Task: estimate the r²SCAN+rVV10 with HSE06 band edges result for a film of cubic ZrO2(110) on Cs2SnCl6(110), coincidence cell 2.
Answer: valence band offset (ZrO2 relative to Cs2SnCl6) 1.22 eV and conduction band offset (ZrO2 relative to Cs2SnCl6) 2.29 eV

Q: What does r²SCAN+rVV10 with HSE06 band edges give for P42/nmc HfO2(100) on Fm-3m LiI(110)?
A: The valence band offset (HfO2 relative to LiI) is -1.41 eV and the conduction band offset (HfO2 relative to LiI) is -0.0682 eV.

Q: What does r²SCAN+rVV10 with HSE06 band edges give for a film of ScAlN2(010) [wurtzite (10-10)] on MgGeP2(001)?
A: The valence band offset (ScAlN2 relative to MgGeP2) is -1.76 eV and the conduction band offset (ScAlN2 relative to MgGeP2) is 0.365 eV.

Task: estimate the r²SCAN+rVV10 with HSE06 band edges result for a film of GaP(100) on Sb2Se3(100).
Answer: valence band offset (GaP relative to Sb2Se3) -0.411 eV and conduction band offset (GaP relative to Sb2Se3) 0.460 eV

Task: estimate the r²SCAN+rVV10 with HSE06 band edges result for a film of Cu2ZnGeS4(001) on Ta3N5(110).
Answer: valence band offset (Cu2ZnGeS4 relative to Ta3N5) 1.20 eV and conduction band offset (Cu2ZnGeS4 relative to Ta3N5) 0.627 eV

Q: What does r²SCAN+rVV10 with HSE06 band edges give for a film of SnO2(100) on Ag2SO4(111), coincidence cell 2?
A: The valence band offset (SnO2 relative to Ag2SO4) is -1.32 eV and the conduction band offset (SnO2 relative to Ag2SO4) is -1.63 eV.

Task: estimate the r²SCAN+rVV10 with HSE06 band edges result for Fm-3m K2SnCl6(111) on Fd-3m Ge(111).
Answer: valence band offset (K2SnCl6 relative to Ge) -3.10 eV and conduction band offset (K2SnCl6 relative to Ge) -0.0793 eV

Task: estimate the r²SCAN+rVV10 with HSE06 band edges result for a film of Li3TaO4(001) on SrTiO3(100).
Answer: valence band offset (Li3TaO4 relative to SrTiO3) -0.612 eV and conduction band offset (Li3TaO4 relative to SrTiO3) 2.21 eV